Calculated properties

1. LaAu₄In₂ (space group I4/mmm, #139): DFT (r2SCAN) bare intraband plasma frequency ħω_p 4.66 eV, lowest plasmon energy 11.16 eV, plasmonic quality factor −ε1/ε2 at 633 nm 0.38, solar energy absorption of an opaque layer 34 %, luminous transmittance of a 10 nm thick film 19 %, spectral width of the indefinite-permittivity range 0.00 eV
2. Y2Sc2O (space group P4/mmm): DFT (r2SCAN) bare intraband plasma frequency ħω_p 3.35 eV, minimum Drude plasma frequency over polarization directions 3.16 eV, lowest plasmon energy 8.35 eV, plasmonic quality factor −ε1/ε2 at 633 nm 0.08, solar energy absorption of an opaque layer 46 %, luminous transmittance of a 10 nm thick film 35 %
3. Ba₂Au₃Al (space group Pmm2, #25): DFT (r2SCAN) bare intraband plasma frequency ħω_p 3.86 eV, minimum Drude plasma frequency over polarization directions 3.23 eV, lowest plasmon energy 7.67 eV, plasmonic quality factor −ε1/ε2 at 633 nm 0.54, solar energy absorption of an opaque layer 42 %, luminous transmittance of a 10 nm thick film 45 %
4. YFeAl₅ (space group P4/mmm, #123): DFT (r2SCAN) bare intraband plasma frequency ħω_p 2.70 eV, minimum Drude plasma frequency over polarization directions 2.64 eV, lowest plasmon energy 15.74 eV, solar energy absorption of an opaque layer 43 %, luminous transmittance of a 10 nm thick film 21 %, spectral width of the indefinite-permittivity range 0.00 eV